Simulation summary

- one Mn atom on free-standing pristine hexagonal bilayer SiO2, where it lands: r²SCAN+rVV10 QTAIM charge of Mn 0.06 e, Hirshfeld atomic spin moment, Mn 5.03 μB, net spin moment 5 μB, nearest-neighbor Mn–O distance 3.94 Å, nearest-neighbor Mn–Si distance 4.64 Å
- Ag (Fm-3m), Mn on Ag's site at the top of the slip by 1/6[11-2] on (111): r²SCAN Bader charge on Mn at the site closest to the fault plane 0.81 e, distance between manganese and its closest atom, for Mn on the site nearest the fault plane 2.818 Å, Bader charge on Mn in the bulk-like region far from the fault 0.81 e, Mn nearest-neighbour distance far from the fault plane 2.888 Å, relaxation volume far from the fault -1.1 Å3
- Mn/1H-NbS2 monolayer with one upper-face S monovacancy (one Mn atom, no substrate), landing site when arriving from above: rev-vdW-DF2 QTAIM charge of Mn 0.56 e, Hirshfeld atomic spin moment, Mn 4.01 μB, net spin moment 4.17 μB, nearest-neighbor Mn–S distance 2.32 Å, nearest-neighbor Mn–Nb distance 2.77 Å
- TaC (Fm-3m, no. 225), manganese-on-tantalum substitution: r²SCAN q_Bader(Mn) 1.27 e, atomic magnetic moment of manganese 3.66 μB, relaxation volume -1.0 Å3, shortest Mn-C interatomic distance 2.24 Å
- free-standing defect-free graphene with one Mn adatom, at 4% biaxial tensile strain, at the site where it adsorbs: r²SCAN+rVV10 QTAIM charge of Mn 0.68 e, nearest-neighbor Mn–C distance 2.51 Å
- Mn/GaS monolayer with one upper-face S monovacancy (one Mn atom, no substrate), adsorbed from below: r²SCAN+rVV10 QTAIM charge of Mn 0.77 e, Hirshfeld atomic spin moment, Mn 5.49 μB, net spin moment 5 μB, nearest-neighbor Mn–S distance 2.60 Å
- NiAl (Pm-3m, no. 221), manganese diffusion via vacancies, Ni-site substitutional–vacancy pair, vacancy also on the Ni site: r²SCAN net atomic charge of Mn from Bader analysis, lowest-energy state -0.62 e, Mn magnetic moment in the lowest-energy configuration 3.23 μB, relaxation volume in the lowest-energy state 1.9 Å3, minimum Mn-Al distance in the ground state 2.55 Å, minimum Mn-Ni distance in the ground state 2.81 Å
- Mn/1H-MoSe2 monolayer with one upper-face Se monovacancy (one Mn atom, no substrate), landing site when arriving from above: r²SCAN+rVV10 QTAIM charge of Mn 0.60 e, Hirshfeld atomic spin moment, Mn 4.08 μB, net spin moment 3 μB, nearest-neighbor Mn–Mo distance 2.65 Å
- one Mn atom on free-standing monolayer 1T-PtS2 with one S vacancy in the upper face, where it lands from below: r²SCAN+rVV10 QTAIM charge of Mn 1.16 e, Hirshfeld atomic spin moment, Mn 4.46 μB, net spin moment 5 μB, nearest-neighbor Mn–S distance 2.29 Å, nearest-neighbor Mn–Pt distance 2.52 Å
- HfN (Fm-3m, no. 225), manganese diffusion via vacancies, N-site substitutional–vacancy pair, vacancy also on the N site: r²SCAN net atomic charge of Mn from Bader analysis, lowest-energy state -1.94 e, Mn magnetic moment in the lowest-energy configuration 0.0 μB, relaxation volume in the lowest-energy state 11.9 Å3, minimum Mn-Hf distance in the ground state 2.31 Å
- Mn/1H-WSe2 monolayer with one upper-face Se monovacancy (one Mn atom, no substrate), adsorbed from below: r²SCAN+rVV10 QTAIM charge of Mn 0.70 e, Hirshfeld atomic spin moment, Mn 5.40 μB, net spin moment 5 μB, nearest-neighbor Mn–Se distance 2.63 Å
- Ta2N (P-31m, no. 162), manganese diffusion via vacancies, Ta-site substitutional–vacancy pair, vacancy also on the Ta site: r²SCAN q_Bader(Mn) at the transition state 0.47 e, transition-state manganese magnetic moment 2.77 μB, defect relaxation volume in the saddle-point configuration -5.4 Å3, minimum Mn-N distance at the transition state 2.04 Å, minimum Mn-Ta distance at the transition state 2.54 Å
- Au (Fm-3m, no. 225), Mn_Au at the unstable stacking fault along the 1/6[11-2] slip path on (111): r²SCAN Bader charge on Mn at the site closest to the fault plane 1.11 e, distance between manganese and its closest atom, for Mn on the site nearest the fault plane 2.813 Å, Bader charge on Mn in the bulk-like region far from the fault 1.11 e, Mn nearest-neighbour distance far from the fault plane 2.881 Å, relaxation volume far from the fault -1.8 Å3
- Mn/1H-MoTe2 monolayer with one upper-face Te monovacancy (one Mn atom, no substrate), landing site when arriving from above: r²SCAN+rVV10 QTAIM charge of Mn 0.49 e, Hirshfeld atomic spin moment, Mn 4.11 μB, net spin moment 3 μB, nearest-neighbor Mn–Mo distance 2.66 Å
- one Mn atom on free-standing monolayer 1T-ZrS2 with two S vacancies, one in each face and as close as they can be, where it lands: r²SCAN+rVV10 QTAIM charge of Mn 0.22 e, nearest-neighbor Mn–S distance 2.32 Å, nearest-neighbor Mn–Zr distance 2.85 Å
- TiC (Fm-3m), Mn migration by the vacancy mechanism, on C's site, paired with a vacancy of C: r²SCAN q_Bader(Mn) at the transition state 0.10 e, transition-state manganese magnetic moment 0.86 μB, defect relaxation volume in the saddle-point configuration 14.8 Å3, minimum Mn-C distance at the transition state 1.91 Å, minimum Mn-Ti distance at the transition state 2.01 Å